[rev-vdW-DF2] Al(CH3CH(CH2)CH3)(Me-amd) adsorbed on Al/Cu-terminated η2-CuAl(001) (axes b < c < a), Me-amd: N,N'-dimethylacetamidinate: nearest surface Cu distance from adsorbate Al = 2.42 Å, nearest-neighbour distance from adsorbate Al to surface Al = 2.89 Å, nearest surface Al distance from adsorbate N = 1.98 Å, nearest surface Al distance from adsorbate C = 2.08 Å, d_max(Al-C) within the adsorbate = 2.53 Å, maximum C-C bond length within the adsorbate = 1.54 Å
[rev-vdW-DF2] AlH(CH3) adsorbed on Al-terminated θ-CuAl2(001) precovered with 3.8 (Cp) per nm², A = 1.83 nm² (remark: the surface itself rearranges; an adsorbed state may be short-lived; the search may have missed a lower arrangement of the layer): nearest surface Cu distance from adsorbate Al = 2.76 Å, nearest-neighbour distance from adsorbate Al to surface Al = 2.83 Å, nearest surface Al distance from adsorbate H = 1.70 Å, intramolecular Al–C bond length of the adsorbed species = 2.00 Å, intramolecular C–H bond length of the adsorbed species = 1.10 Å, intramolecular Al–H bond length of the adsorbed species = 1.79 Å